Computed values

Q: What does LAK on r²SCAN geometries give for InAlP2:Si (P-4m2, [Si] = 3.4×10²⁰ cm⁻³, 3.12% of Al sites) (ordered alloy, periodically repeated neutral dopants, lattice constants fixed at the undoped r2SCAN values, no SOC) (remark: not checked against measurements; the sampled k-points may miss some valleys)?
A: The E_F − E_CBM is 0.147 eV.

Task: estimate the LAK on r²SCAN geometries result for heavily doped InGaZnO4 (R3m) in which 1.4×10²¹ germanium atoms per cm³ replace 11.1% of the zinc atoms (ordered uncharged dopants of point symmetry m, crystal with separate gallium and zinc layers, r2SCAN-optimized lattice of the undoped material, spin-orbit effects ignored) (remark: not checked against measurements).
Answer: Fermi energy measured from the bottom of the conduction band for rigid filling of the undoped host bands with as many electrons 1.848 eV and N(E_F) of the undoped host with rigid bands filled to the same electron concentration 3.1e+21 per eV per cm³

Task: estimate the TASK on r²SCAN+rVV10 geometries result for 2H-phase WSe2 (P63/mmc) with 6.25% substitution of Cl for Se (dopant density 2.0×10²¹ cm⁻³) (non-SOC calculation, bulk layered phase, ordered array of charge-neutral dopants, undoped lattice constants from r2SCAN+rVV10) (remark: not checked against measurements).
Answer: Fermi energy measured from the bottom of the conduction band for rigid filling of the undoped host bands with as many electrons 0.233 eV and N(E_F) of the undoped host with rigid bands filled to the same electron concentration 1.5e+22 per eV per cm³

Task: estimate the r²SCAN on r²SCAN+rVV10 geometries result for 2H-phase WS2 (P63/mmc) with 6.25% substitution of I for S (dopant density 2.3×10²¹ cm⁻³) (non-SOC calculation, bulk layered phase, ordered array of charge-neutral dopants, undoped lattice constants from r2SCAN+rVV10) (remark: not checked against measurements).
Answer: Fermi energy measured from the bottom of the conduction band for rigid filling of the undoped host bands with as many electrons 0.272 eV and N(E_F) of the undoped host with rigid bands filled to the same electron concentration 1.6e+22 per eV per cm³

Task: estimate the HSE06 on r²SCAN geometries result for AlAs (F-43m) at 6.25% Sn occupancy of the Al site (1.4×10²¹ Sn atoms per cm³) (neutral dopants arranged periodically, fixed undoped r2SCAN cell, without spin-orbit interaction) (remark: not checked against measurements).
Answer: Fermi energy measured from the bottom of the conduction band for rigid filling of the undoped host bands with as many electrons 0.499 eV and N(E_F) of the undoped host with rigid bands filled to the same electron concentration 5e+21 per eV per cm³

Q: What does TASK on r²SCAN geometries give for BP (F-43m) at 3.12% Si occupancy of the B site (1.3×10²¹ Si atoms per cm³) (neutral dopants arranged periodically, fixed undoped r2SCAN cell, without spin-orbit interaction) (remark: not checked against measurements)?
A: The E_F − E_CBM is 0.312 eV.

Q: What does DFT (r2SCAN) give for V-substituted ZnO (P63mc, Zn-site dopant fraction 2.78%, dopant concentration 1.2×10²¹ cm⁻³) (neutral dopants arranged periodically, fixed undoped r2SCAN cell, without spin-orbit interaction) (remark: not checked against measurements)?
A: The Fermi energy measured from the bottom of the conduction band in the dopant-free host with as many added electrons and a uniform neutralizing background is 1.222 eV.

Task: estimate the HSE06 on r²SCAN geometries result for BAs (F-43m) at 3.12% Si occupancy of the B site (1.1×10²¹ Si atoms per cm³) (neutral dopants arranged periodically, fixed undoped r2SCAN cell, without spin-orbit interaction) (remark: not checked against measurements).
Answer: E_F − E_CBM 0.298 eV

Q: What does TASK on r²SCAN geometries give for heavily doped CdTe (F-43m) with 1.56% substitution of Te by Br ([Br] = 2.3×10²⁰ cm⁻³) (periodic doping, neutral charge state, lattice vectors held at pristine r2SCAN+rVV10 values, SOC off) (remark: not checked against measurements)?
A: The Fermi energy measured from the bottom of the conduction band in the dopant-free host with as many added electrons and a uniform neutralizing background is 0.665 eV.

Q: What does TASK on r²SCAN geometries give for S-substituted 3C-SiC (F-43m, 1.56% of the Si sublattice, dopant concentration 7.6×10²⁰ cm⁻³) (without spin-orbit coupling, r2SCAN cell size and shape kept as before doping, periodically spaced neutral dopants, local point group -43m) (remark: not checked against measurements; another form is close in energy, and other methods may prefer it)?
A: The Fermi energy measured from the bottom of the conduction band in the dopant-free host with as many added electrons and a uniform neutralizing background is 0.691 eV.

Task: estimate the DFT (r2SCAN) result for substitutionally Cl-doped Zn2SnO4 (P4122) (3.12% of O sites, 1.5×10²¹ cm⁻³) (neutral dopants in a periodic supercell, site with 3 Zn and 1 Sn neighbours, lattice fixed at the undoped host's r2SCAN values, site symmetry 1, without spin-orbit coupling) (remark: not checked against measurements).
Answer: Fermi energy measured from the bottom of the conduction band in the dopant-free host with as many added electrons and a uniform neutralizing background 1.388 eV

Task: estimate the LAK on r²SCAN geometries result for AlP (F-43m) at 6.25% S occupancy of the P site (1.5×10²¹ S atoms per cm³) (neutral dopants arranged periodically, fixed undoped r2SCAN cell, without spin-orbit interaction) (remark: not checked against measurements).
Answer: Fermi energy measured from the bottom of the conduction band for rigid filling of the undoped host bands with as many electrons 0.477 eV and N(E_F) of the undoped host with rigid bands filled to the same electron concentration 5.8e+21 per eV per cm³